First-principles data

We ran r²SCAN on Mg2NiGa [No. 194] and found that its shortest Ni–Ga bond length is 2.43 angstrom and its shortest Mg–Ni bond length is 2.81 angstrom.

We ran r²SCAN on MnNiAs4 [No. 10] and found that its shortest Ni–As bond length is 2.36 angstrom and its shortest Mn–As bond length is 2.48 angstrom.

When CaNp2Cl8 [No. 12] is calculated with r2SCAN+rVV10, the shortest Ca–Cl bond length is 2.71 angstrom and the shortest Np–Cl bond length is 2.75 angstrom.

When Ba5Mn3O12Cl [P63/m] is calculated with r2SCAN+U, the shortest Mn–O bond length is 1.69 angstrom, the shortest Ba–O bond length is 2.59 angstrom and the shortest Ba–Cl bond length is 3.29 angstrom.

We ran r²SCAN on Y2Co3Si5 [No. 15] and found that its shortest Co–Si bond length is 2.24 angstrom and its shortest Y–Si bond length is 2.84 angstrom.

We ran r²SCAN on Y4Se7 [No. 111] and found that its first-neighbor distance r(Se–Se) is 2.84 angstrom and its shortest Y–Se bond length is 2.94 angstrom.

We ran r²SCAN on ScFe4Sb12 [Im-3] and found that its shortest Fe–Sb bond length is 2.55 angstrom and its shortest Sc–Sb bond length is 3.37 angstrom.

When RbNdF4 [Pnma] is calculated with r²SCAN, the shortest Nd–F bond length is 2.30 angstrom and the shortest Rb–F bond length is 2.71 angstrom.